Simulation summary

amorphous HfAl2O5, Se on O's site, mean over sites / HSE06 (remark: this method missed its lab check; a learned potential made the glass) / 0 → +1 charge transition level above the valence band top, atoms fixed in the relaxed structure of charge state 0 0.72 eV / energy separation from the vertical 0 → +1 level up to the conduction band edge 5.01 eV
amorphous ZrO2, W on Zr's site, mean over sites / HSE06 (remark: this method missed its lab check; a learned potential made the glass; only 2 of 6 sites gave a value) / 0 → -1 charge transition level above the valence band top, atoms fixed in the relaxed structure of charge state 0 5.12 eV / energy separation from the vertical 0 → -1 level up to the conduction band edge 0.19 eV